Simulation summary

ordered Ge<sub>1.5</sub>Si<sub>1.5</sub>N<sub>4</sub> (P-6), Al-on-Si substitution, substitution level 1/6 | PBE (remark: doubtful: it includes the strain energy of another functional's geometry) | substitution energy E<sub>sub</sub>: 0.97 eV
Hf2CN (C2), S substituting for C (site 3 of 3), 1 in 9 | revTPSS (remark: doubtful: it includes the strain energy of another functional's geometry) | substitution energy E<sub>sub</sub>: 0.94 eV
CdIn2Se4 (P-42m), Cl substituting for Se, 1 in 16 | MACE-MPA-0+D3(BJ) (machine-learned potential) | substitution energy E<sub>sub</sub>: -0.75 eV
Au<sub>2</sub>P<sub>3</sub> (C2/m), Ag-on-Au substitution (2-fold site), substitution level 1/12 | WC (remark: doubtful: it includes the strain energy of another functional's geometry) | substitution energy E<sub>sub</sub>: 0.27 eV
body-centered cubic Li, substitutional Hf dopant, substitution level 1/54 | MACE-MPA-0 (machine-learned potential) | substitution energy E<sub>sub</sub>: 2.13 eV
SiC (R-3m), P-on-Si substitution, substitution level 1/14 | PET-MAD-S 1.6 (machine-learned potential) | substitution energy E<sub>sub</sub>: 0.43 eV
TiTaC<sub>2</sub> (R-3m), Mn-on-Ti substitution, substitution level 1/7 | PBE (remark: doubtful: it includes the strain energy of another functional's geometry) | substitution energy E<sub>sub</sub>: 2.97 eV
Si<sub>2</sub>CGe (P-4m2), Bi-on-Ge substitution, substitution level 1/8 | PBEsol | substitution energy E<sub>sub</sub>: 1.95 eV
Mg2SnSiN4 (I-4), Cu substituting for Mg (site 2 of 2), 1 in 8 | PET-OMat-S (machine-learned potential) | substitution energy E<sub>sub</sub>: 3.22 eV
IrCu<sub>6</sub>Al (P4/mmm), Au-on-Ir substitution, substitution level 1/4 | MACE-MPA-0 (machine-learned potential) | substitution energy E<sub>sub</sub>: -0.51 eV
Zr2CS MAX phase (P63/mmc), Cl substituting for C, 1 in 8 | LDA (remark: doubtful: it includes the strain energy of another functional's geometry) | substitution energy E<sub>sub</sub>: 1.68 eV
HfWN (P31m), O substituting for N (site 2 of 2), 1 in 9 | LDA | substitution energy E<sub>sub</sub>: -0.29 eV
Mg2Zn3O5 (R3m), Al substituting for Zn (site 2 of 3), 1 in 9 | PBE | substitution energy E<sub>sub</sub>: -2.55 eV
Mo<sub>3</sub>GeSi<sub>5</sub> (Fmm2), As-on-Si substitution (next to 3 Ge, 5 Mo and 2 Si), substitution level 1/15 | PBEsol | substitution energy E<sub>sub</sub>: 0.97 eV
tetragonal WSi2 (I4/mmm), Ga substituting for Si, 1 in 18 | r2SCAN (remark: doubtful: it includes the strain energy of another functional's geometry) | substitution energy E<sub>sub</sub>: 0.55 eV
alpha-GeTe, Au-on-Ge substitution, doped at 1 in 16, biaxially strained by -1.5% in the (0001) plane | PET-OMAD-S (machine-learned potential) | substitution energy E<sub>sub</sub>: 0.31 eV
AlBN<sub>2</sub> (Pmc2<sub>1</sub>), Zn-on-B substitution, substitution level 1/16 | r2SCAN | substitution energy E<sub>sub</sub>: 3.60 eV
Cd4Hg2SSe5 (P3m1), Bi substituting for Se (site 2 of 5), 1 in 15 | PBE | substitution energy E<sub>sub</sub>: 2.42 eV
Be<sub>5</sub>Fe<sub>2</sub>Al<sub>4</sub> (C2/m), Li-on-Be substitution (site 3 of 3), substitution level 1/15 | PBE | substitution energy E<sub>sub</sub>: 1.02 eV
HgCdSTe (P-4m2), Cl-on-S substitution, substitution level 1/8 | revPBE+D3(BJ) (remark: doubtful: it includes the strain energy of another functional's geometry) | substitution energy E<sub>sub</sub>: 0.02 eV
WMo3S8 (Imm2), Bi substituting for Mo (site 1 of 2), 1 in 6 | r²SCAN+rVV10 (remark: doubtful: it includes the strain energy of another functional's geometry) | substitution energy E<sub>sub</sub>: 6.70 eV
Sn<sub>3</sub>S<sub>2</sub>Se<sub>4</sub> (P3m1), Sb-on-Se substitution (site 4 of 4), substitution level 1/16 | PET-OMAD-S+D3(BJ) (machine-learned potential) | substitution energy E<sub>sub</sub>: 0.90 eV
SnMoS<sub>4</sub> (Pmmn), Br-on-S substitution (next to 2 Mo and 1 Sn), substitution level 1/16 | PET-OMat-S (machine-learned potential) (remark: doubtful: it includes the strain energy of another functional's geometry) | substitution energy E<sub>sub</sub>: -0.36 eV
diamond cubic Si (Fd-3m), substitutional As dopant, substitution level 1/54 | PBEsol | substitution energy E<sub>sub</sub>: 0.35 eV
AuAg<sub>5</sub> (P-3m1), Pd-on-Ag substitution (site 2 of 3), substitution level 1/20 | PET-OMat-S (machine-learned potential) | substitution energy E<sub>sub</sub>: -0.29 eV
ordered Hg<sub>0.25</sub>Zn<sub>0.75</sub>S (Pm), Sb-on-S substitution (site 3 of 4), biaxial ε<sub>∥</sub> = +2% in (010) ∥ {11-20}_hex of the parent lattice, 1 of every 16 | PBEsol | substitution energy E<sub>sub</sub>: 2.81 eV
Heusler ScCu<sub>2</sub>In, Cd-on-In substitution, substitution level 1/8 | PBE (remark: doubtful) | substitution energy E<sub>sub</sub>: 0.46 eV
MgPbSSe (R3m), Cl-on-S substitution, substitution level 1/7 | PBE | substitution energy E<sub>sub</sub>: 0.28 eV
ordered MoS<sub>1.5</sub>Te<sub>0.5</sub> (P3m1), Nb-on-Mo substitution (next to 6 S), substitution level 1/8 | PBE+D3(BJ) | substitution energy E<sub>sub</sub>: -0.97 eV
rhombohedral ordered In0.5Ga0.5AlO3 (R3), Pb_{Al} center (site 2 of 2), 1 in 8 | PBE | substitution energy E<sub>sub</sub>: 6.79 eV
TlAlPAs (R3m), Cd substituting for Tl (next to 1 As and 3 P), 1 in 8 | optB88-vdW (remark: doubtful: it includes the strain energy of another functional's geometry) | substitution energy E<sub>sub</sub>: -0.49 eV
B20 CoGe (P213), Sn substituting for Ge, 1 in 16 | PBE (remark: doubtful: it includes the strain energy of another functional's geometry) | substitution energy E<sub>sub</sub>: 0.82 eV